Calculations on CuHg2AlSe4 (I-42m) with r²SCAN+rVV10 yield a bulk modulus of 62 GPa.